Computed values

When v_{N}⁰ (site 1 of 3) in N4Ti7Zr (Amm2, #38) (supercell of 24 atoms) is calculated with PBEsol+SOC, the D(E) averaged from about 0.4 eV below to about 0.4 eV above EF is 0.661 states/eV per atom.
When a 2D sheet of BiS3Sb (P2_1/m, #11) (thickness of 3 layers) is calculated with SevenNet-0+D3(BJ) (machine-learned potential), the cleavage energy is 0.38 J/m^2.
When As3Ga2In4Sb3 (Cm, #8) is calculated with PBE, the crystallographic density Dx is 5.360 g cm⁻³, the average nearest-neighbor distance is 2.649 Å, the cell parameter a is 23.01 Å, the unit-cell edge length b is 4.425 Å, the c lattice constant is 7.664 Å and the cell angle beta (conventional cell) is 109.2 degrees.
We ran PBE+D3(BJ) on a 2D sheet of HfSSe (Cm, #8) (thickness of 2 layers) and found that its cleavage energy is 0.42 J/m^2.